First-principles data

Ni6Pt2Zr in Immm, No. 71 / EAM (force field) / polycrystalline transverse sound velocity 2.072 km/s / Debye temperature ΘD from the average sound velocity 299.7 K
N5Nb2Ta2 in Cm, No. 8 / PET-MAD-S 1.6 (machine-learned potential) / polycrystalline transverse sound velocity 3.594 km/s / Debye temperature ΘD from the average sound velocity 532.6 K
CuNi3RhTa in R3m, No. 160 / MACE-MPA-0 (machine-learned potential) / polycrystalline transverse sound velocity 2.919 km/s / Debye temperature ΘD from the average sound velocity 419.0 K
As3K3MgO12Zn2 in C2, No. 5 / MACE-MPA-0 (machine-learned potential) / polycrystalline transverse sound velocity 2.349 km/s / Debye temperature ΘD from the average sound velocity 298.9 K
Mg3Lu2ScN3O3 in C2/m / SevenNet-l3i5 (machine-learned potential) / polycrystalline transverse sound velocity 4.095 km/s / Debye temperature ΘD from the average sound velocity 596.4 K
Nb2Ta2W5 in Immm, No. 71 / PET-OMat-S (machine-learned potential) / polycrystalline transverse sound velocity 2.214 km/s / Debye temperature ΘD from the average sound velocity 288.3 K
Ca4F5H3 in Pm, No. 6 / SevenNet-l3i5+D3(BJ) (machine-learned potential) / polycrystalline transverse sound velocity 2.994 km/s / Debye temperature ΘD from the average sound velocity 437.5 K
AlGa3Mn4Nb4Ni4 in P-43m, No. 215 / PET-OMat-S (machine-learned potential) / polycrystalline transverse sound velocity 2.440 km/s / Debye temperature ΘD from the average sound velocity 344.3 K
ordered Cs0.25Rb0.75F2 in Immm, No. 71 / PBEsol / polycrystalline transverse sound velocity 1.766 km/s / Debye temperature ΘD from the average sound velocity 219.1 K
FeGa4Mn4Ni4Ru3 in P-43m, No. 215 / PBEsol / polycrystalline transverse sound velocity 3.074 km/s / Debye temperature ΘD from the average sound velocity 445.0 K
Rb2Mg2BiAs in Imma / PET-OMat-S (machine-learned potential) / polycrystalline transverse sound velocity 1.701 km/s / Debye temperature ΘD from the average sound velocity 173.3 K
Zr5Ti3Pd2Au2 in Imm2 / r2SCAN / polycrystalline transverse sound velocity 2.099 km/s / Debye temperature ΘD from the average sound velocity 263.3 K